First-principles data

Crystal, System, Method, Remark, Result
amorphous In-Zn oxide (In:Zn = 1:2), "Zn atom (neighbours O at 1.91, 1.96, 2.01 and 2.01 Å; nearest metal In at 2.86 Å; 2.46 Å from the defect) at interstitial H (charge +1; as a hydroxyl; nearest metals Zn at 2.4 Å, Zn at 2.5 Å, Zn at 2.6 Å, In at 2.7 Å and Zn at 3.0 Å)", HSE06 on r2SCAN geometries, such values missed their lab check; a learned potential made the glass, ⁶⁷Zn quadrupole coupling constant (C_Q) -17.8 MHz; η (EFG) 0.80
amorphous gallium-zinc oxide (1:2 Ga:Zn), "Zn atom (bonded to 4 O; 2.52 Å from the defect) at an O vacancy holding two H (charge +2; as one H on metal and a hydroxyl; the missing O was bonded to 1 Ga and 3 Zn; nearest metals Ga at 1.7 Å, Zn at 2.3 Å, Zn at 2.8 Å, Zn at 3.0 Å and Zn at 3.4 Å)", LAK on r2SCAN geometries, such values missed their lab check; a learned potential made the glass, ⁶⁷Zn quadrupole coupling constant (C_Q) -19.4 MHz